Computed values

Sc$_2$Ru$_6$C [No. 225], wavelength: 633, thickness: 10
functional: r2SCAN
smallest principal plasma frequency ħω_p: 4.86 eV
reflectance at 633 nm: 56 %
LSPR quality factor −ε′/ε″ (λ = 633 nm): 0.04
lightness L*: 82
a* (CIE 1976 L*a*b*): -9
b* (yellowness/blueness): 14

MgAl$_2$Te$_4$ [No. 227]
functional: r2SCAN+rVV10
density ρ: 4.87 g/cm^3
decomposition energy (negative if stable): 79 meV/atom
cohesion energy: 3.37 eV per atom